chalcopyrite copper gallium selenide(110) slab (space group I-42d), 5.9 Å thin film
functional: HSE
ionisation energy: 6.00 eV

Co5Pd (space group P-6m2), iron substituting for cobalt (Fe_Co) (site 3 of 3), 20% Fe doping
functional: GGA-PBEsol
near-Fermi-level density of states (DOS, window half-width ≈ 0.4 eV): 1.012 states/eV per atom
spin polarization near EF: -58.05 %
net spin magnetisation per cell: 9.63 μ_B
maximum local spin moment: 2.654 μ_B